First-principles data

Ir-Cu compound IrCu in P4mm
functional: HSE
calculated bandgap: 0.00 eV